{"compound": "GaSb(110) [F-43m] on top of SrBi2O4(100) [C2/m]", "method": "r2SCAN+rVV10 with HSE06 band edges", "valence offset (film less substrate) [eV]": 2.88, "conduction offset (film less substrate) [eV]": -0.0409}
{"compound": "BaSnF6(10-10) [R-3] on top of GdNbO4(010) [C2/c]", "method": "r2SCAN+rVV10 with HSE06 band edges", "remark": "4f levels left out", "valence offset (film less substrate) [eV]": -2.95, "conduction offset (film less substrate) [eV]": -0.385}